{"compound": "Sm2C3N6", "space_group": "C2/m", "system": "(1 0 0) surface", "method": "r²SCAN", "specific surface energy [J/m²]": 0.48}
{"compound": "AgZr3N", "space_group": "Cmcm", "system": "(0 1 0) surface", "method": "r²SCAN", "specific surface energy [J/m²]": 1.65}
{"compound": "CdBeGe2As4", "space_group": "I-4", "system": "(1 0 0) surface", "method": "r²SCAN+rVV10", "specific surface energy [J/m²]": 0.75}
{"compound": "Ta3Nb2Ru", "space_group": "Imma", "system": "(123) surface", "method": "r²SCAN", "specific surface energy [J/m²]": 2.58}